{"formula": "Cu", "sg": "Fm-3m, #225", "case": "atomic Cl adsorbate on the (111)-oriented surface, unreconstructed stepped (557) surface with 12.4 Å wide terraces and close-packed A-type steps ({100}-type microfacets), one Cl every 7.6 Å along the step direction", "xc": "RPBE on rescaled PBEsol geometries", "remark": "not checked against measurements", "terrace-to-step segregation energy (lowest-energy site on each, positive for enrichment at steps) [eV]": 0.38, "step energy change Δβ per unit length (Cl moved from terrace to step) [meV/Å]": -49, "dilute-limit Boltzmann estimate of log10(best step site occupancy/best terrace site occupancy) at 25 °C": 6.5, "dilute-limit Boltzmann estimate of log10(best step site occupancy/best terrace site occupancy) at 200 °C": 4.1, "dilute-limit Boltzmann estimate of log10(best step site occupancy/best terrace site occupancy) at 400 °C": 2.9}
{"formula": "Ru", "sg": "P63/mmc", "case": "adsorbed atomic C on the (0001) surface, unreconstructed, with the B step (close-packed, with a triangular microfacet), on the vicinal (01-19) surface with terraces 10.5 Å wide on average, between A and B steps in turn, one C per 8.1 Å of step", "xc": "r²SCAN+rVV10 on rescaled PBEsol geometries", "remark": "not checked against measurements", "terrace-to-step segregation energy (lowest-energy site on each, positive for enrichment at steps) [eV]": -0.28, "step energy change Δβ per unit length (C moved from terrace to step) [meV/Å]": 34, "dilute-limit Boltzmann estimate of log10(best step site occupancy/best terrace site occupancy) at 25 °C": -4.7, "dilute-limit Boltzmann estimate of log10(best step site occupancy/best terrace site occupancy) at 200 °C": -2.9, "dilute-limit Boltzmann estimate of log10(best step site occupancy/best terrace site occupancy) at 400 °C": -2.1}